Simulation summary

Within r2SCAN on HSE06 geometries, N_O in quartz-type germania (charge +1, spin 1, about C1 symmetry, nucleus: Ge with 3 O at 1.71 to 1.72 Å and 1 N at 1.95 Å, 1.95 Å from the atom with the most spin) (remark: a lower, rearranged state exists) is found to have a quadrupole coupling eQVzz/h of ⁷³Ge of -56.3 MHz and a net spin on the atom (in its Voronoi cell) of -0.011 electrons.